compound & symmetry & case & method & remark & substitution energy E_sub [eV] \\
\hline
TaRu5Al4 & P4/mmm & substitutional Mn impurity at the Ru site (Mn_Ru) (next to 4 Al, 6 Ru and 4 Ta), 1-in-20 replacement & HSE06 hybrid DFT & - & 2.99 \\
Ba2IrPt3Ge4 & P-4m2 & Cs substituting for Ba, 1 in 8 & r2SCAN meta-GGA & - & 2.82 \\
BaIrO3 & C2/c & substitutional As impurity at the O site (As_O) (site 5 of 5), 1-in-18 replacement & GGA-PBEsol & - & 3.99 \\
beta-Mn3Al9Si & - & substitutional Mg impurity at the Mn site (Mg_Mn), 1-in-6 replacement & DFT-LDA & doubtful: it includes the strain energy of another functional's geometry & 2.20 \\